Computed values

formula & space group & system & functional & result \\
\hline
CdZn3Se4 & P-43m & F at an interstitial site (F_i) & the study of a defect (r²SCAN, against HSE06's band edges) & defect formation enthalpy at mid-gap E_F under the growth conditions most favourable to the defect 0.94 eV; interstitial E_f at E_F = E_g/2 (elemental chemical potential) -2.09 eV \\
Sb(N3)3 & P-1 & N-site C (CN) & the study of a defect (r²SCAN+rVV10, against HSE06's band edges, with one trapped carrier's self-interaction removed) & defect formation enthalpy at mid-gap E_F under the growth conditions most favourable to the defect -0.53 eV \\
X2 phase Y2SiO5 & - & Zn at an interstitial site (Zn_i) & the study of a defect (r²SCAN, against HSE06's band edges) & defect formation enthalpy at mid-gap E_F under the growth conditions most favourable to the defect 1.79 eV; interstitial E_f at E_F = E_g/2 (elemental chemical potential) 1.79 eV \\
bixbyite In2O3 & Ia-3 & Li at an interstitial site (Li_i) & the study of a defect (r²SCAN, against HSE06's band edges) & defect formation enthalpy at mid-gap E_F under the growth conditions most favourable to the defect -0.77 eV; interstitial E_f at E_F = E_g/2 (elemental chemical potential) -2.41 eV \\
HP3-SiS2 & - & Si-site vanadium & the study of a defect (r²SCAN, against HSE06's band edges) & defect formation enthalpy at mid-gap E_F under the growth conditions most favourable to the defect 0.93 eV \\
Mg4Se3S & R3m & interstitial As & the study of a defect (r²SCAN+rVV10, against HSE06's band edges) & defect formation enthalpy at mid-gap E_F under the growth conditions most favourable to the defect 2.88 eV; interstitial E_f at E_F = E_g/2 (elemental chemical potential) 2.88 eV \\
CuCdGaS3 & Cm & Hg on Ga's site & the study of a defect (r²SCAN, against HSE06's band edges, with one trapped carrier's self-interaction removed) & defect formation enthalpy at mid-gap E_F under the growth conditions most favourable to the defect 0.17 eV; E_form (lowest-energy defect site, midgap E_F, growth conditions favouring the defect) 0.17 eV \\
Zn4SeS3 & R3m & Cu at an interstitial site (Cu_i) & the study of a defect (r²SCAN, against HSE06's band edges) & defect formation enthalpy at mid-gap E_F under the growth conditions most favourable to the defect 1.55 eV; interstitial E_f at E_F = E_g/2 (elemental chemical potential) 1.55 eV \\
BeGeN2 & Pna2_1 & Na at an interstitial site (Na_i) & the study of a defect (r²SCAN, against HSE06's band edges) & defect formation enthalpy at mid-gap E_F under the growth conditions most favourable to the defect 5.26 eV; interstitial E_f at E_F = E_g/2 (elemental chemical potential) 4.84 eV \\
layered perovskite Ca3Ti2O7 & - & Ca-site K (KCa) & the study of a defect (r²SCAN, against HSE06's band edges) & defect formation enthalpy at mid-gap E_F under the growth conditions most favourable to the defect 0.96 eV \\
MgCdGe2As4 & I-4 & Zn at an interstitial site (Zn_i) & the study of a defect (r²SCAN+rVV10, against HSE06's band edges) & defect formation enthalpy at mid-gap E_F under the growth conditions most favourable to the defect 2.07 eV; interstitial E_f at E_F = E_g/2 (elemental chemical potential) 1.39 eV \\
AgGaTeS & Cc & Ga-site Ti (TiGa) & the study of a defect (r²SCAN+rVV10, against HSE06's band edges) & defect formation enthalpy at mid-gap E_F under the growth conditions most favourable to the defect 1.41 eV \\
Mg3BN3 & P4/mmm & Cu on Mg's site & the study of a defect (r²SCAN, against HSE06's band edges, with one trapped carrier's self-interaction removed) & defect formation enthalpy at mid-gap E_F under the growth conditions most favourable to the defect 1.25 eV; E_form (lowest-energy defect site, midgap E_F, growth conditions favouring the defect) 1.25 eV \\
MgSiAsP & I212121 & interstitial S & the study of a defect (r²SCAN, against HSE06's band edges) & defect formation enthalpy at mid-gap E_F under the growth conditions most favourable to the defect 2.88 eV; interstitial E_f at E_F = E_g/2 (elemental chemical potential) 0.87 eV \\
InGa3N4 & Cm & In-site Ir (IrIn) & the study of a defect (r²SCAN, against HSE06's band edges) & defect formation enthalpy at mid-gap E_F under the growth conditions most favourable to the defect 4.10 eV \\
Sc11Nb3O24 & P1 & Sc-site Ca (CaSc) & the study of a defect (r²SCAN, against HSE06's band edges, with one trapped carrier's self-interaction removed) & defect formation enthalpy at mid-gap E_F under the growth conditions most favourable to the defect 0.74 eV \\
GaAs & - & Ga-site Hg (HgGa) & the study of a defect (r²SCAN, against HSE06's band edges) & defect formation enthalpy at mid-gap E_F under the growth conditions most favourable to the defect 0.62 eV \\
InAl3Sb4 & P-43m & Cr on Al's site & the study of a defect (r²SCAN+rVV10, against HSE06's band edges) & defect formation enthalpy at mid-gap E_F under the growth conditions most favourable to the defect 1.37 eV \\
ZnIn2SnAs4 & I-42m & Cl at an interstitial site (Cl_i) & the study of a defect (r²SCAN+rVV10, against HSE06's band edges) & defect formation enthalpy at mid-gap E_F under the growth conditions most favourable to the defect 2.47 eV; interstitial E_f at E_F = E_g/2 (elemental chemical potential) 0.73 eV \\
tetragonal CdP2 & - & P-site Zn (ZnP) & the study of a defect (r²SCAN, against HSE06's band edges) & defect formation enthalpy at mid-gap E_F under the growth conditions most favourable to the defect 1.95 eV; E_form (lowest-energy defect site, midgap E_F, growth conditions favouring the defect) 1.95 eV \\
Al2CO & R-3m & S at an interstitial site (S_i) & the study of a defect (r²SCAN, against HSE06's band edges) & defect formation enthalpy at mid-gap E_F under the growth conditions most favourable to the defect 5.23 eV; interstitial E_f at E_F = E_g/2 (elemental chemical potential) 3.12 eV \\
4H-GaSe & - & Ga-site Mg (MgGa) & the study of a defect (r²SCAN+rVV10, against HSE06's band edges) & defect formation enthalpy at mid-gap E_F under the growth conditions most favourable to the defect 0.92 eV \\
pre-perovskite PbTiO3 & I4/m & Lu on Ti's site & the study of a defect (r²SCAN, against HSE06's band edges, with one trapped carrier's self-interaction removed) & defect formation enthalpy at mid-gap E_F under the growth conditions most favourable to the defect 0.73 eV \\
GeSi7 & P-43m & H at an interstitial site (H_i) & the study of a defect (r²SCAN, against HSE06's band edges) & defect formation enthalpy at mid-gap E_F under the growth conditions most favourable to the defect 2.06 eV \\
defect chalcopyrite HgAl2Te4 & - & Al-site Zn (ZnAl) & the study of a defect (r²SCAN+rVV10, against HSE06's band edges, with one trapped carrier's self-interaction removed) & defect formation enthalpy at mid-gap E_F under the growth conditions most favourable to the defect 0.16 eV \\
Sb2AsS2 & C2/m & N at an interstitial site (N_i) & the study of a defect (r²SCAN+rVV10, against HSE06's band edges) & defect formation enthalpy at mid-gap E_F under the growth conditions most favourable to the defect 2.67 eV; interstitial E_f at E_F = E_g/2 (elemental chemical potential) 1.64 eV \\
CuInSnSe4 & I-4 & Mg at an interstitial site (Mg_i) & the study of a defect (r²SCAN, against HSE06's band edges) & defect formation enthalpy at mid-gap E_F under the growth conditions most favourable to the defect 0.76 eV; interstitial E_f at E_F = E_g/2 (elemental chemical potential) -1.81 eV \\
AlSiCN & P3m1 & O at an interstitial site (O_i) & the study of a defect (r²SCAN, against HSE06's band edges) & defect formation enthalpy at mid-gap E_F under the growth conditions most favourable to the defect 4.55 eV; interstitial E_f at E_F = E_g/2 (elemental chemical potential) 0.01 eV \\
quartz (SiO2) & P3_221 & F at an interstitial site (F_i) & the study of a defect (r²SCAN, against HSE06's band edges) & defect formation enthalpy at mid-gap E_F under the growth conditions most favourable to the defect 1.56 eV; interstitial E_f at E_F = E_g/2 (elemental chemical potential) -0.98 eV \\
MgCdSi2P4 & I-4 & Si-site Ga (GaSi) & the study of a defect (r²SCAN, against HSE06's band edges, with one trapped carrier's self-interaction removed) & defect formation enthalpy at mid-gap E_F under the growth conditions most favourable to the defect 0.63 eV; E_form (lowest-energy defect site, midgap E_F, growth conditions favouring the defect) 0.63 eV \\
MgZnSn2As4 & I-4 & Sn-site Ir (IrSn) & the study of a defect (r²SCAN+rVV10, against HSE06's band edges) & defect formation enthalpy at mid-gap E_F under the growth conditions most favourable to the defect 2.95 eV \\
Ba3TaAs3O & Pnma & As-site Pb (PbAs) & the study of a defect (r²SCAN+rVV10, against HSE06's band edges, with one trapped carrier's self-interaction removed) & defect formation enthalpy at mid-gap E_F under the growth conditions most favourable to the defect 1.36 eV; E_form (lowest-energy defect site, midgap E_F, growth conditions favouring the defect) 1.36 eV \\